Simulation summary

[r²SCAN+rVV10] free-standing α-PbO2-type (Pbcn) GeO2(001) slab with 6 cation layers, orientation referred to a 4.3 Å × 5.3 Å × 4.8 Å cell, 2×1 periodic cell, after adsorption of 2 H2O per 46 Å² on each face (remark: not checked against measurements; sensitive to the arrangement of H; the k-mesh can miss a band edge): EA (bulk band edge, mean of both faces) = 4.84 eV